Simulation summary

## Mn_Mo at the coincidence interface of tetragonal MoSi₂(110) with α-quartz SiO₂(0001) terminated by O, 1 solute per 1.59 nm², 9:7 surface unit cell match, twist angle 19°, SiO₂ strain 4.4% and 4%
RPBE results
remark: the same calculation in r2SCAN missed its lab check; an idealized interface, with no sites tried inside the SiO2; the partner has distorted; the conductor would break within itself first; the fracture surfaces are metastable; the bare oxygen-rich face may have a lower form
Rice-Wang embrittlement energy per solute atom, signed negative for embrittlers and positive for cohesion enhancers, solute ending up on the MoSi₂ fracture surface: -0.17 eV

## Cu substituted for Si at the coincidence interface of tetragonal WSi₂(110) and the Si-terminated 3C-SiC(111) surface, 1 solute per 0.71 nm², 4:9 surface unit cell match, twist angle 0.2°, SiC strain -1.7% and -2.5%
DFT-r2SCAN results
remark: this method missed its lab check; an idealized interface, with no sites tried inside the SiC; includes a transfer of charge that parted faces wouldn't have
Rice-Wang embrittlement energy per solute atom, signed negative for embrittlers and positive for cohesion enhancers, solute ending up on the SiC fracture surface: 0.50 eV
change in work of separation per unit area, solute on the SiC fracture surface: 0.11 J m-2

## Ru-site Sn at the [11̄0] symmetric tilt Σ3 (111) grain boundary in CsCl-type RuAl, solute coverage of one atom per 0.62 nm²
DFT-PBEsol results
remark: not checked against measurements; a lower, rearranged form isn't counted; may depend strongly on the coverage; the fracture surfaces are metastable
Rice-Wang change in cleavage work per impurity atom (negative when embrittling), impurity at its minimum-energy site on either cleaved surface: -3.66 eV

## molybdenum at the coincidence interface joining Rh(111) to a graphene bilayer, solute density one per 0.81 nm², 13:16 coincidence cell, 13.9° rotation, graphene strained by -1.6% and -1.6%
RPBE+D4 results
remark: the same calculation in r2SCAN missed its lab check; an idealized interface, with no sites tried inside the graphene; its dispersion energy is unsure; its electronic state is unsure
segregation-induced change in the ideal work of separation per solute atom left on the graphene side (Rice-Wang, negative = embrittling): 7.38 eV

## Mg at the coincidence interface of Mo(110) with N-terminated WC-type TaN(0001), one solute atom per 1.05 nm², matched at 15:14 surface cells, rotated by 0.4°, TaN strained by 1.4% and -0.7%
DFT-PBEsol results
remark: the same calculation in r2SCAN missed its lab check; an idealized interface, with no sites tried inside the TaN; the fracture surfaces are metastable
ΔW_sep per solute atom (Rice-Wang), solute on the Mo fracture surface, negative for embrittlement: -0.93 eV

## Hf at the bcc Mo Σ13 (510)[001] symmetric tilt boundary, solute coverage of one atom per 0.76 nm²
DFT-r2SCAN results
remark: only its sign was checked against measurements
Rice-Wang change in cleavage work per impurity atom (negative when embrittling), impurity at its minimum-energy site on either cleaved surface: 0.19 eV
solute-induced change in work of separation, with the solute at its most stable site on either fracture surface: 0.04 J m-2

## interstitial O at the coincidence interface of tetragonal MoSi2(110) with β-Si3N4(0001), one solute atom per 0.53 nm², matched at 3:1 surface cells, rotated by 29.9°, Si3N4 strained by 3.1% and 2.8%
DFT-r2SCAN results
remark: this method missed its lab check; an idealized interface, with no sites tried inside the Si3N4; the fracture surfaces are metastable; holds only for this coverage, as the guest rebuilds the face; includes a transfer of charge that parted faces wouldn't have
Rice-Wang embrittlement energy per solute atom, signed negative for embrittlers and positive for cohesion enhancers, solute ending up on the Si₃N₄ fracture surface: 1.74 eV
change in work of separation per unit area, solute on the Si₃N₄ fracture surface: 0.53 J m-2

## hydrogen interstitial at the coincident-site interface joining IrAl(110) to the O-terminated α-quartz-type SiO₂(0001) face, 1 solute per 1.27 nm², 10:6 surface unit cell match, twist angle 0°, SiO₂ strain 1.4% and -0.6%
DFT-r2SCAN results
remark: this method missed its lab check; an idealized interface, with no sites tried inside the SiO2; the partner has distorted; the host has moments that may be an artifact; the fracture surfaces are metastable; the conductor would break within itself first; the bare oxygen-rich face may have a lower form
Rice-Wang embrittlement energy per solute atom, signed negative for embrittlers and positive for cohesion enhancers, solute ending up on the IrAl fracture surface: 0.16 eV
change in work of separation per unit area, solute on the IrAl fracture surface: 0.02 J m-2

## boron interstitial at the coincident-site interface joining RuAl(110) to the O-terminated α-quartz-type SiO₂(0001) face, 1 solute per 1.26 nm², 10:6 surface unit cell match, twist angle 0°, SiO₂ strain 1.1% and -1%
DFT-r2SCAN results
remark: this method missed its lab check; an idealized interface, with no sites tried inside the SiO2; the partner has distorted; the fracture surfaces are metastable; a lower, rearranged form isn't counted; may not be fully relaxed; the host has moments that may be an artifact; the interface was relaxed in a higher electronic state; on the faces it's nearly two separate defects; the conductor would break within itself first; the bare oxygen-rich face may have a lower form
Rice-Wang embrittlement energy per solute atom, signed negative for embrittlers and positive for cohesion enhancers, solute ending up on the RuAl fracture surface: -0.56 eV
change in work of separation per unit area, solute on the RuAl fracture surface: -0.07 J m-2

## Ta replacing W at the (211) twin in C11b-structured WSi₂, solute coverage of one atom per 0.85 nm²
DFT-PBEsol results
remark: not checked against measurements
Rice-Wang change in cleavage work per impurity atom (negative when embrittling), impurity at its minimum-energy site on either cleaved surface: 0.22 eV

## Ni at the coincidence interface of Cu(111) with Ta-terminated trigonal Ta2N(0001), one solute atom per 0.72 nm², matched at 13:9 surface cells, rotated by 13.9°, Ta2N strained by -1.2% and -1.2%
RPBE results
remark: the same calculation in r2SCAN missed its lab check; an idealized interface, with no sites tried inside the Ta2N; the conductor would break within itself first
Rice-Wang embrittlement energy per solute atom, signed negative for embrittlers and positive for cohesion enhancers, solute ending up on the Ta₂N fracture surface: -0.09 eV

## Ru at the Σ13 (320)[001] symmetric tilt grain boundary in fcc Cu, one solute atom per 0.69 nm²
DFT-PBEsol results
remark: only its sign in r2SCAN was checked against measurements
Rice-Wang embrittlement energy per solute atom, signed negative for embrittlers and positive for cohesion enhancers, solute not redistributed after cleavage: 1.10 eV

## Ag at the Mo(110)/bcc Ta(110) coincidence interface, areal solute density 1/0.63 nm⁻², commensurate 9:8 surface cells, θ = 19.5°, ε(Ta) = 1.1%, 1.1%
RPBE results
remark: the same calculation in r2SCAN missed its lab check; an idealized interface, with no sites tried inside the Ta; an atom of the conductor has entered the other material
ΔW_sep per solute atom (Rice-Wang), solute on the Ta fracture surface, negative for embrittlement: -2.87 eV

## Y at the coincidence interface of Cu(111) with O-terminated α-quartz SiO2(0001), one solute atom per 0.66 nm², matched at 4:1 surface cells, rotated by 0°, SiO2 strained by 2.8% and 2.8%
DFT-PBEsol results
remark: the same calculation in r2SCAN missed its lab check; an idealized interface, with no sites tried inside the SiO2; may depend strongly on the coverage; the conductor would break within itself first; the bare oxygen-rich face may have a lower form
ΔW_sep per solute atom (Rice-Wang), solute on the Cu fracture surface, negative for embrittlement: 3.11 eV

## interstitial N at the coincidence interface of C54 TiSi2(001) with N-terminated wurtzite AlN(000-1), solute coverage of one atom per 0.79 nm², surface unit cells matched 4:9, relative rotation 0.1°, 2.5% and 1.9% strain on AlN, a < b < c setting
DFT-PBEsol results
remark: the same calculation in r2SCAN missed its lab check; an idealized interface, with no sites tried inside the AlN; on the faces it's nearly two separate defects; the fracture surfaces are metastable; may depend strongly on the coverage; the conductor would break within itself first; includes a transfer of charge that parted faces wouldn't have
Rice-Wang embrittlement energy per solute atom, signed negative for embrittlers and positive for cohesion enhancers, solute ending up on the AlN fracture surface: 0.92 eV

## W replacing Ti at the Ta-terminated WC-type TaN(0001)/C54 TiSi₂(001) coincidence interface, solute coverage of one atom per 1.38 nm², surface unit cells matched 7:19, relative rotation 4.2°, -1.2% and -1.8% strain on TaN, a < b < c setting
DFT-PBEsol results
remark: the same calculation in r2SCAN missed its lab check; an idealized interface, with no sites tried inside the TaN; the conductor would break within itself first
Rice-Wang embrittlement energy per solute atom, signed negative for embrittlers and positive for cohesion enhancers, solute ending up on the TiSi₂ fracture surface: 0.28 eV